First-principles data

At the PW6B95-D3(BJ)//ωB97X-D3(BJ) level, the product complex of the gas-phase abstraction WH2Cp2 + O → WHCp2 + OH (triplet) (remark: not checked against measurements; strong spin-orbit coupling is left out) shows an enthalpy at 298 K relative to the separated reactants of -334.5 kJ/mol. According to r2SCAN-D4//ωB97X-D3(BJ), the product complex of the vapor-phase ligand redistribution TiH3F + SiH4 → TiH4 + SiH3F (singlet) (remark: not checked against measurements) has an enthalpy at 298 K relative to the separated reactants of 48.4 kJ/mol. At the r2SCAN-D4//ωB97X-D3(BJ) level, the product complex of the vapor-phase ligand redistribution NiCl2 + Ga(CH3)3 → Ni(CH3)Cl + Ga(CH3)2Cl (triplet) (remark: not checked against measurements) shows an enthalpy at 298 K relative to the separated reactants of -130.7 kJ/mol. According to PW6B95-D3(BJ)//ωB97X-D3(BJ), the reactant-side complex on the gas-phase abstraction pathway from Ga(C2H5)3 + Cl to Ga(CH3CH)(C2H5)2 + HCl (doublet) (remark: not checked against measurements) has an enthalpy at 298 K relative to the separated reactants of -214.6 kJ/mol.